First-principles data

Calculations on Ba2Cu3AuSb4 (P-4m2, #115) with r²SCAN yield a resistivity times mean free path along worst axis of 61.6 ×10⁻¹⁶ Ω m².
With r²SCAN, we obtain for Cu2Zn5 (C2/c, #15) a resistivity times mean free path along worst axis of 9.91 ×10⁻¹⁶ Ω m².
With r²SCAN, we obtain for La2Ru2Zn2C (C2/m, #12) a resistivity times mean free path along worst axis of 28.3 ×10⁻¹⁶ Ω m².
Calculations on Ca8PtSn2 (C2/m, #12) with r²SCAN yield a resistivity times mean free path along worst axis of 91.2 ×10⁻¹⁶ Ω m².
With r²SCAN, we obtain for La2ScAg (Imm2, #44) a resistivity times mean free path along worst axis of 21.9 ×10⁻¹⁶ Ω m².
Calculations on PaPd6Cu (P4/mmm, #123) with r²SCAN yield a resistivity times mean free path along worst axis of 25.9 ×10⁻¹⁶ Ω m².
Calculations on Cr4Ir5Zn (P4/mmm, #123) with r²SCAN yield a resistivity times mean free path along worst axis of 23.4 ×10⁻¹⁶ Ω m².
Calculations on ZnIn14Sn (P4/mmm) with r²SCAN yield a resistivity times mean free path along worst axis of 10.2 ×10⁻¹⁶ Ω m².